- CoNiSi₄ (112̄0) [R3̄m], film thickness 5.6 Å: SevenNet-l3i5 (machine-learned potential) surface energy 1.49 J/m2
- SrCa₂F₆ (101̄0) [P3̄m1], film thickness 13.6 Å: PBEsol ionization energy 7.11 eV
- ordered Na₀.₅Li₀.₅Ta₀.₅Nb₀.₅O₃ [R3]: PBEsol volume 12.0 Å³/atom
- InGaSe₃ [R3c]: r2SCAN calculated band gap 0.00 eV
- Re24Ti5 [I-43m]: PBEsol lattice constant a 9.554 Å; vs measured: a = 9.609 Å (χ, αMn type)
- cubic aluminium antimonide, In incorporated on the Al sublattice, 1/16 substitution: HSE06@PBE calculated widest gap near the Fermi level 1.746 eV, calculated gap between filled and empty levels 1.746 eV; vs measured: undoped AlSb (sphalerite, F-43m): band gap 1.6 eV (298 K)
- SnSiGe2 [R3m], (11-20) surface, 4.1 Å film, hydrogen-capped: r2SCAN calculated band gap 2.18 eV
- sodium tetrathioantimonate (001) [I4̄3m], film thickness 17.8 Å: r2SCAN surface energy 0.28 J/m2
- silicon(IV) oxide, (0001)-oriented film, roughly 7 angstroms thick: PBEsol electron affinity 4.90 eV
- ScSbSe2Te [R3m], sheet, 1 layer: r2SCAN (remark: doubtful) electron affinity 3.93 eV
- B2 ScAg: PBE lattice constant a 3.435 Å, density 6.262 g/cm³, mean distance to the nearest neighbour 2.975 Å, shortest distance between two atoms 2.975 Å; vs measured: a = 3.412 Å (CsCl type, 298 K)
- lead(II) chromate [Cmmm]: PBEsol density of states within about 0.2 eV of the Fermi level 0.409 states/eV per atom, spin polarisation near the Fermi level 98.01 %, largest spin moment on one atom 1.935 μB
- ordered Hf₀.₅Zr₀.₅Ti₂VSi₄ [Cmmm]: PBEsol volume 14.5 Å³/atom
- rutile HfO2 [P42/mnm], (001) surface, 9.7 Å film: PBE surface energy 1.62 J/m2
- MgPb₂ (112̄0) [P6̄m2], film thickness 3.5 Å: PBEsol surface energy 0.51 J/m2
- ordered Ta₀.₅Nb₀.₅N (100) [Imm2], film thickness 5.9 Å: PBEsol work function 4.26 eV